At the r2SCAN meta-GGA level, the (120) surface of BaYFe2O5 in Pmma shows a surface energy of 0.95 J m-2. At the r2SCAN0 level, Hf₇ZrSn₈F₄₈ in Fm-3m, #225 shows a V/N of 21.3 Å³/atom. According to r2SCAN meta-GGA, Zr₁₅O₂₉(TeO₃) in P1, #1 has a net magnetic moment μ of 0.00 μ_B/atom. At the r2SCAN meta-GGA level, the (1-11) surface of Zr6ZnO in P-1 shows a surface energy of 1.72 J m-2. At the r2SCAN meta-GGA level, S at infinite dilution in Zr₂TaC₃ in I4/mmm, #139 shows a ΔH_sol(S on C site) of -1.24 eV, a heat of solution of sulfur on the carbon sublattice at the solubility limit of 1.89 eV and a change in supercell volume on replacing one carbon atom with sulfur of 10.5 Å³. At the r2SCAN meta-GGA level, the (001) facet of LaY₁₇Bi₆O₃₆ in P1, #1 shows a surface energy of 0.91 J m-2. According to r2SCAN meta-GGA, the (10-12) surface of Y2CuGeBi in P63/mmc has a surface energy of 1.12 J m-2. Experiment gives CuAl2 (I4/mcm) a density of 4.36 g/cm³ (θ). According to DFT (PBEsol), theta-CuAl₂ has a density of 4.50 g/cc, an energy relative to competing phases of 9 meV/atom and an electronic DOS g(E_F) of 0.35 per eV per atom. At the r2SCAN meta-GGA level, the (010) facet of Mn₄Fe₃Al in Immm, #71 shows a surface energy of 2.10 J m-2. At the r2SCAN+U level, the (010) surface of ferberite (FeWO4) in P2/c (on: cation) shows a CO adsorption energy at a metal or metalloid cation site of -0.48 eV, a H₂O adsorption energy at a metal or metalloid cation site of -0.88 eV and a CO adsorption energy minus H₂O adsorption energy on a metal/metalloid cation of 0.40 eV. According to a hydrogen-like model (on r2SCAN's band mass), a F dopant on an O site in Cd₃(AsO₄)(BO₃) in Pna2₁, #33 (remark: a hydrogen-like estimate) has a depth of the deepest CTL from the closest band edge (HSE06 hybrid functional) of 0.05 eV and an impurity donor depth below the bottom of the conduction band with the HSE06 hybrid functional of 0.05 eV. According to r2SCAN meta-GGA, BiPt2O4 in P-1 has a V/N of 13.2 Å³/atom. At the HSE06 hybrid DFT level, Sr14Sn3As12 in R3 shows a computed direct gap E_g^dir of 1.51 eV. According to r2SCAN meta-GGA, ZnInGaS₄ in I-4, #82 has a density of 3.94 g/cc, an energy relative to competing phases of 3 meV/atom and a cohesive energy (E_coh) of 3.50 eV per atom. At the r2SCAN meta-GGA level, the (100) facet of Cs₂PtAs₂ in Cmcm, #63 (atoms: as cut) shows a depth of the valence band maximum below the vacuum level in semilocal DFT of 3.57 eV and an EA (semi-local DFT) of 2.47 eV. At the r2SCAN+U level, In₇V₈WO₂₈ in C2, #5 shows a B_0 of 134 GPa. At the DFT (PBEsol) level, Cu₂ZrSn in P6₃/mmc, #194 shows a density of 8.50 g/cc, an energy relative to competing phases of 12 meV/atom and an electronic DOS g(E_F) of 0.23 per eV per atom. At the r2SCAN+rVV10 level, Cu2SiTe3 in Imm2 shows a B_0 of 62 GPa. According to r2SCAN meta-GGA, BaTi₂As₂O in P4/mmm, #123 (face: (0 0 1), rich: Ba) has a surface energy γ of the energetically favored (001) termination at the barium-rich limit of 0.55 J m-2. At the r2SCAN meta-GGA level, Sc15IrW16N48 in P1 shows a shear modulus G of 76 GPa and an elastic modulus of 203 GPa. At the r2SCAN meta-GGA level, CaLaCu₄ in Imm2, #44 shows a V/N of 19.1 Å³/atom. According to r2SCAN meta-GGA, Sc₃ZrSi₈ in Pmm2, #25 has a V/N of 16.8 Å³/atom. According to r2SCAN meta-GGA, Y3Zn4Al7 in C2/m has a net magnetic moment μ of 0.00 μ_B/atom. According to r2SCAN meta-GGA, the (10-1) facet of Nb₁₁Al₄ in P2/m, #10 (remark: on the Nb3Al side of (10−1), with the saddle 0.45 eV below the gas) has a DFT-r2SCAN reaction barrier for H₂ dissociation starting from the free molecule and clean surface of 0 eV. At the r2SCAN meta-GGA level, La₂Cu₂Sn in Cmmm, #65 shows a computed band gap E_g of 0.00 eV. At the HSE06 hybrid DFT level, BiInS₂ in R-3m, #166 shows a computed direct gap E_g^dir of 0.24 eV and a density of 6.08 g/cc. According to PBEsol, for its lowest face, BaSr₃ in Pm-3m, #221 has a surface energy γ of 0.38 J m-2 and a WF of 2.46 eV. According to r2SCAN meta-GGA, Ba₂₄Hf₅ReO₃₆ in P-3, #147 has a V/N of 18.2 Å³/atom. According to the study of adsorption in HSE06 (starting from r2SCAN's structures), the (100) facet of Sc₃TaRu₄ in I4/mmm, #139 has an adsorption energy E_ads of O at the HSE06 level of -2.137 eV. According to a search for surface states (r2SCAN), LaV3O9 in P21/m (remark: may differ on a face or cut of like energy) has a computed band gap narrowing due to unoccupied surface states of 0.00 eV, a computed energy by which filled surface states extend into the bandgap of 0.20 eV and a computed combined extension of occupied and unoccupied surface states into the gap of 0.20 eV. At the r2SCAN meta-GGA level, HfNbC in P4/nmm, #129 shows a V/N of 14.9 Å³/atom. At the DD-RSH-CAM, as a correction to r2SCAN+rVV10 level, the (010) facet of wurtzite-derived MgGeN₂ shows an electron affinity χ calculated with DD-RSH-CAM of 2.01 eV and an IP (DD-RSH-CAM, most stable surface) of 6.90 eV.